{"formula": "the antiphase boundary on (1 1 0) with displacement vector 1/2[1 -1 1] in CsCl-type ScAl", "xc": "LAK + Landauer transport", "remark": "the same calculation in r2SCAN missed its lab check on pure metals' clean boundaries", "specific resistance [fΩ m²]": 3.91, "mean electron reflection probability [%]": 59.6, "Landauer conductance per area [×10¹⁵ S/m²]": 0.1524}
{"formula": "junction of two C40-phase VSi₂(0001) electrodes separated by a layer of Cl with an areal density of 7 atoms nm⁻²", "case": "listed in order from bottom to top, close-packed rows aligned in plane", "xc": "r²SCAN + Landauer transport", "remark": "this method missed its lab check on sharp joins of pure metals; an idealized interface; its magnetic state is unsure", "specific resistance [fΩ m²]": 48.2, "mean electron reflection probability [%]": 95.0, "Landauer conductance per area [×10¹⁵ S/m²]": 0.01972}
{"formula": "two-terminal structure with fcc Ir(111) leads joined by a bcc W(110) film of 4 atomic layers", "case": "bottom-to-top order, 15:14:15 commensurate interface supercell (surface cells per layer), max. strain 1.8%, layer-to-layer twist of close-packed rows 11°, then 11°, top and bottom electrodes aligned", "xc": "LAK + Landauer transport", "remark": "the same calculation in r2SCAN missed its lab check on sharp joins of pure metals; an idealized interface", "specific resistance [fΩ m²]": 2.24, "mean electron reflection probability [%]": 80.5, "Landauer conductance per area [×10¹⁵ S/m²]": 0.3591}
{"formula": "bcc Mo(110)/TiN(111)/bcc Mo(110) junction with 7 atomic layers of N-terminated rock-salt TiN", "case": "listed bottom to top, 10:9:10 surface-cell match, strain ≤ 0.9%, close-packed rows parallel", "xc": "LAK + Landauer transport", "remark": "the same calculation in r2SCAN missed its lab check on sharp joins of pure metals; an idealized interface", "specific resistance [fΩ m²]": 2.46, "mean electron reflection probability [%]": 73.1, "Landauer conductance per area [×10¹⁵ S/m²]": 0.2969}
{"formula": "MnP-structure PtSi(010) / 7-plane N-terminated rock-salt TiN(111) / MnP-structure PtSi(010)", "case": "bottom/middle/top, surface cell ratio 3:13:3, ε_max = 2.8%, in-plane rotation of close-packed rows between adjacent crystals 1° (lower interface), 1° (upper interface)", "xc": "PBEsol+SOC + Landauer transport", "remark": "the same calculation in r2SCAN missed its lab check on sharp joins of pure metals; an idealized interface; a lower structure may exist", "specific resistance [fΩ m²]": 7.13, "mean electron reflection probability [%]": 74.1, "Landauer conductance per area [×10¹⁵ S/m²]": 0.1039}
{"formula": "(11-22)[1-100] symmetric tilt grain boundary in AlB2-type TiB2", "xc": "r²SCAN + Landauer transport", "remark": "this method missed its lab check on pure metals' clean boundaries", "specific resistance [fΩ m²]": 4.37, "mean electron reflection probability [%]": 58.8, "Landauer conductance per area [×10¹⁵ S/m²]": 0.1345}
{"formula": "(0001) twin boundary in WC-type WC", "xc": "PBEsol + Landauer transport", "remark": "the same calculation in r2SCAN missed its lab check on pure metals' clean boundaries", "specific resistance [fΩ m²]": 9.36, "mean electron reflection probability [%]": 69.7, "Landauer conductance per area [×10¹⁵ S/m²]": 0.07439}
{"formula": "Si-terminated fluorite NiSi2(111) / C11b WSi2(110) junction", "case": "listed bottom to top, 4:3 surface-cell match, strain ≤ 1.6%, close-packed rows parallel", "xc": "LAK + Landauer transport", "remark": "the same calculation in r2SCAN missed its lab check on sharp joins of pure metals; an idealized interface; sensitive to the cell, as the crystal has few channels", "specific resistance [fΩ m²]": 6.69, "mean electron reflection probability (incident from the lower NiSi2) [%]": 83.2, "mean electron reflection probability (incident from the upper WSi2) [%]": 33.3, "Landauer conductance per area [×10¹⁵ S/m²]": 0.08709}
{"formula": "the Σ59 (553)[1-10] symmetric tilt grain boundary in fluorite NiSi2", "xc": "PBEsol + Landauer transport", "remark": "the same calculation in r2SCAN missed its lab check on pure metals' clean boundaries", "specific resistance [fΩ m²]": 2.99, "mean electron reflection probability [%]": 64.4, "Landauer conductance per area [×10¹⁵ S/m²]": 0.2155}
{"formula": "the B20 CoSi(001) / 7 atomic planes of N-terminated rock-salt TaN(111) / B20 CoSi(001) junction", "case": "listed from the bottom up, matched at 5:12:5 surface cells, strained by up to 2.7%, each crystal's close-packed rows turned from the last one's by 7° then 7°", "xc": "r²SCAN + Landauer transport", "remark": "this method missed its lab check on sharp joins of pure metals; an idealized interface; a layer is distorted or partly rebuilt; may not be converged; sensitive to the cell, as the crystal has few channels; a lower structure may exist", "specific resistance [fΩ m²]": 154, "mean electron reflection probability [%]": 91.4, "Landauer conductance per area [×10¹⁵ S/m²]": 0.005937}
{"formula": "the bcc Mo(110) / Ta-terminated CuAl2-type Ta2Si(110) junction", "case": "listed from the bottom up, matched at 10:3 surface cells, strained by up to 2%, each crystal's close-packed rows turned from the last one's by 1°", "xc": "LAK + Landauer transport", "remark": "the same calculation in r2SCAN missed its lab check on sharp joins of pure metals; an idealized interface", "specific resistance [fΩ m²]": 2.67, "mean electron reflection probability (incident from the lower Mo) [%]": 79.3, "mean electron reflection probability (incident from the upper Ta2Si) [%]": 46.3, "Landauer conductance per area [×10¹⁵ S/m²]": 0.2351}
{"formula": "Σ73 (981)[-111] symmetric tilt grain boundary in bcc W", "xc": "PBEsol + Landauer transport", "remark": "the same calculation in r2SCAN missed its lab check", "specific resistance [fΩ m²]": 0.780, "mean electron reflection probability [%]": 41.0, "Landauer conductance per area [×10¹⁵ S/m²]": 0.5259}
{"formula": "Si-rich antiphase boundary on (0 0 1) with displacement vector 1/3[0 0 -1] in C11b WSi2", "xc": "LAK + Landauer transport", "remark": "the same calculation in r2SCAN missed its lab check on pure metals' clean boundaries; sensitive to the cell, as the crystal has few channels", "specific resistance [fΩ m²]": 3.49, "mean electron reflection probability [%]": 30.6, "Landauer conductance per area [×10¹⁵ S/m²]": 0.08777}
{"formula": "the Σ83 (735)[11-2] symmetric tilt grain boundary in fcc Cu", "xc": "LAK + Landauer transport", "remark": "the same calculation in r2SCAN missed its lab check", "specific resistance [fΩ m²]": 0.202, "mean electron reflection probability [%]": 18.7, "Landauer conductance per area [×10¹⁵ S/m²]": 0.9224}
{"formula": "asymmetric 90° grain boundary (-2 -2 1)/(1 2 -2) in C49 ZrSi2", "xc": "LAK + Landauer transport", "remark": "the same calculation in r2SCAN missed its lab check on pure metals' clean boundaries; nearly the same lattice carries on across it, as at a twin", "specific resistance [fΩ m²]": 2.84, "mean electron reflection probability (incident from the (-2 -2 1) grain) [%]": 46.0, "mean electron reflection probability (incident from the (1 2 -2) grain) [%]": 51.9, "Landauer conductance per area [×10¹⁵ S/m²]": 0.1723}
{"formula": "hcp Ti(0001)–hcp Ru(0001) contact", "case": "written bottom/top, 13:16 surface unit cells matched, mismatch strain up to 1.1%, each crystal twisted by 14° from the previous one (close-packed rows)", "xc": "LAK + Landauer transport", "remark": "the same calculation in r2SCAN missed its lab check; an idealized interface; may not be converged", "specific resistance [fΩ m²]": 1.93, "mean electron reflection probability (incident from the lower Ti) [%]": 48.1, "mean electron reflection probability (incident from the upper Ru) [%]": 80.6, "Landauer conductance per area [×10¹⁵ S/m²]": 0.3326}
{"formula": "interface between bcc niobium (110) and fcc rhodium (111)", "case": "written bottom/top, 9:11 surface unit cells matched, mismatch strain up to 0.3%, each crystal twisted by 5° from the previous one (close-packed rows)", "xc": "r²SCAN + Landauer transport", "remark": "this method missed its lab check; an idealized interface; it has moments that may be an artifact", "specific resistance [fΩ m²]": 0.777, "mean electron reflection probability (incident from the lower Nb) [%]": 57.9, "mean electron reflection probability (incident from the upper Rh) [%]": 64.3, "Landauer conductance per area [×10¹⁵ S/m²]": 0.7862}
{"formula": "asymmetric 48.9° grain boundary (1 -4 0)/(-10 -2 7) (Σ51) in fcc Ir", "xc": "LAK + Landauer transport", "remark": "the same calculation in r2SCAN missed its lab check; a form of nearly equal energy has another resistance", "specific resistance [fΩ m²]": 0.741, "mean electron reflection probability (incident from the (1 -4 0) grain) [%]": 59.9, "mean electron reflection probability (incident from the (-10 -2 7) grain) [%]": 59.5, "Landauer conductance per area [×10¹⁵ S/m²]": 0.8051}
{"formula": "Σ19 (532)[-111] symmetric tilt grain boundary in fcc Au", "xc": "PBEsol + Landauer transport", "remark": "the same calculation in r2SCAN missed its lab check", "specific resistance [fΩ m²]": 0.270, "mean electron reflection probability [%]": 19.0, "Landauer conductance per area [×10¹⁵ S/m²]": 0.7050}
{"formula": "antiphase boundary in CsCl-type RhAl (plane (3 1 0), displacement 1/2[1 1̄ 1])", "xc": "r²SCAN + Landauer transport", "remark": "this method missed its lab check on pure metals' clean boundaries", "specific resistance [fΩ m²]": 1.50, "mean electron reflection probability [%]": 40.4, "Landauer conductance per area [×10¹⁵ S/m²]": 0.2694}
{"formula": "the asymmetric 24.7° tilt grain boundary about [110], (-6 6 5)/(-7 7 1) in bcc Mo", "xc": "LAK + Landauer transport", "remark": "the same calculation in r2SCAN missed its lab check", "specific resistance [fΩ m²]": 0.939, "mean electron reflection probability (incident from the (-6 6 5) grain) [%]": 52.3, "mean electron reflection probability (incident from the (-7 7 1) grain) [%]": 51.0, "Landauer conductance per area [×10¹⁵ S/m²]": 0.5501}
{"formula": "~10 Å melt-quenched TaN barrier between hcp Ru(0001) contacts", "case": "ground state among 3 small samples only, first-named layer at the bottom, close-packed rows parallel across the stack", "xc": "LAK + Landauer transport", "remark": "the same calculation in r2SCAN missed its lab check on sharp joins of pure metals; a learned potential made the glass", "specific resistance [fΩ m²]": 5.33, "mean electron reflection probability [%]": 90.1, "Landauer conductance per area [×10¹⁵ S/m²]": 0.1689}
{"formula": "the bcc Mo(110) / 4 atomic planes of bcc Ta(110) / hcp Ru(0001) junction", "case": "listed from the bottom up, matched at 5:5:6 surface cells, strained by up to 2.6%, each crystal's close-packed rows turned from the last one's by 0° then 19°", "xc": "LAK + Landauer transport", "remark": "the same calculation in r2SCAN missed its lab check on sharp joins of pure metals; an idealized interface", "specific resistance [fΩ m²]": 1.81, "mean electron reflection probability (incident from the lower Mo) [%]": 63.6, "mean electron reflection probability (incident from the upper Ru) [%]": 77.3, "Landauer conductance per area [×10¹⁵ S/m²]": 0.3898}
{"formula": "bcc-Mo(110)/hcp-Ti(0001)/bcc-Mo(110) trilayer with 4 atomic layers of Ti", "case": "listed bottom to top, 15:14:15 surface-cell match, strain ≤ 0.9%, close-packed rows parallel", "xc": "LAK + Landauer transport", "remark": "the same calculation in r2SCAN missed its lab check on sharp joins of pure metals; an idealized interface", "specific resistance [fΩ m²]": 2.96, "mean electron reflection probability [%]": 76.5, "Landauer conductance per area [×10¹⁵ S/m²]": 0.2584}